NbV₃Pd₈ (C2/m, No. 12); HSE06 hybrid DFT; N(E) within ~0.4 eV of EF 0.589 states/eV per atom
Sb₂AlP₂As (P3̄m1, No. 164); SG4 (remark: without LO-TO splitting); highest optical phonon frequency at Γ 257 cm^-1
Sr₂Cu₂PAs (P6̄m2, No. 187); HSE12+SOC (remark: doubtful); calculated minimum direct energy gap 1.303 eV
MgGeAsP (I212121); DFT-LDA; calculated minimum direct energy gap 1.248 eV
Nb₅Fe (P4/mmm, No. 123), biaxially strained by +1.6% in the (001) plane, cell otherwise fixed; r2SCAN meta-GGA; N(E) within ~0.2 eV of EF 1.072 states/eV per atom; DOS spin polarization near EF 7.31 %; maximum site-projected spin moment 2.280 μ_B; strain energy 9.726 meV/atom; direction-averaged in-plane stress σip (positive for tension) 5.550 GPa
Cs₃K₂AuSb₂ (R3̄m, No. 166); r²SCAN+D3(BJ); static relative permittivity 11.4
ScKTe₂ (R3m, No. 160); DFT (PBEsol); E_f -1.14 eV/atom
Ti₃Ir₂ZnGaAl₂ (Amm2, No. 38); DFT (PBEsol) (remark: without LO-TO splitting); highest optical phonon frequency at Γ 353 cm^-1